Computed values

hexagonal ScNb₃O₆ [P6₃/mcm, #193]; r2SCAN meta-GGA; bulk modulus: 177 GPa